{"compound": "Ca2ZnAsP", "space_group": "Cmc21", "method": "r2SCAN", "electron–LO-phonon coupling constant α_e": 0.758, "binding energy of the electron polaron [meV]": 25, "electron effective mass including polaronic renormalisation [m0]": 0.43, "α_h": 0.730, "hole polaron binding energy [meV]": 24, "m_pol (holes) [m0]": 0.42}